Cl6 H1 Ir1 in C2/m; r²SCAN+rVV10; electronic density of states at the Fermi level N(EF) 0.48 per eV per atom
Bi1 In1 Mg1 in F-43m; r²SCAN+rVV10; electronic density of states at the Fermi level N(EF) 0.017 per eV per atom
Al3 Co2 Ni1 Zr3 in P-62m; r²SCAN; electronic density of states at the Fermi level N(EF) 0.52 per eV per atom
S3 Se1 V2 in C2/m; r²SCAN+rVV10; electronic density of states at the Fermi level N(EF) 0.19 per eV per atom
Au4 Ga1 Mg1 in Cmmm; r²SCAN; electronic density of states at the Fermi level N(EF) 0.27 per eV per atom
Pd1 Rh1 Sn1 Y1 in F-43m; r²SCAN; electronic density of states at the Fermi level N(EF) 0.59 per eV per atom
Li6 O6 Pa1 in R-3m; r²SCAN; electronic density of states at the Fermi level N(EF) 0.20 per eV per atom
La6 P1 Te5 in C2/m; r²SCAN+rVV10; electronic density of states at the Fermi level N(EF) 0.54 per eV per atom